DFT results

Compound & System & Functional & Remark & Result \\
\hline
amorphous GaZnO_x (Ga/Zn = 1/2) & O atom (bonded to 1 Ga and 3 Zn; 2.98 Å from the defect) at an O vacancy holding one H (charge -1; as H on metal; the missing O was bonded to 1 Ga and 3 Zn; nearest metals Zn at 1.7 Å, Ga at 1.9 Å, Zn at 1.9 Å, Zn at 2.0 Å and Zn at 3.5 Å) & HSE06 on r2SCAN geometries & such values missed their lab check; a learned potential made the glass; it may ionize in a larger cell; metals trap two of the electrons, and in HSE06 such forms are almost never as stable as charge +1 & ¹⁷O quadrupolar coupling constant C_Q -3.23 MHz \\
amorphous mixed oxide of indium, gallium and zinc in the atomic proportions 2:1:3 & O atom (bonded to 1 In and 3 Zn; 2.55 Å from the defect) at interstitial H (charge -1; as a hydroxyl; nearest metals Zn at 2.1 Å, Zn at 2.3 Å, Zn at 2.4 Å, In at 2.5 Å and In at 2.7 Å) & r2SCAN & such values missed their lab check; a learned potential made the glass; the structure isn't a minimum in HSE06; metals trap two of the electrons, and in HSE06 such forms are almost never as stable as charge +1; includes a lasting rearrangement of the glass; the sign means little, as η is near 1 & ¹⁷O quadrupolar coupling constant C_Q -3.35 MHz; quadrupole asymmetry parameter η 0.99 \\